First-principles data

| Compound | Symmetry | Functional | Energy of formation [eV per atom] |
|---|---|---|---|
| Rh2CuSi | Fm-3m | r²SCAN | -0.57 |